Computed values

URh2Pb2 in I4/mmm | DFT-PBEsol | volume: 21.7 Å³/atom
Pd3Co2In2 in C2/m, -1.5% biaxial strain in the (100) plane | MVS (remark: doubtful: the average over energy may be far from the value at the Fermi level itself, and can even change the other way) | density of states within about 0.2 eV of the Fermi level: 0.756 states/eV per atom
VS2H in R3m, +1% uniaxial strain along [1-100] | CHGNet 0.3.0+D3(BJ) (machine-learned potential) (remark: doubtful: it relaxed to a cell whose proportions differ from the given one's by over 8%) | energy relative to the unstrained cell: 0.333 meV/atom | uniaxial stress, positive in tension: 1.157 GPa
Au5Co in Cmmm, spins ferromagnetic | DFT-PBEsol | net moment: 0.28 μB/atom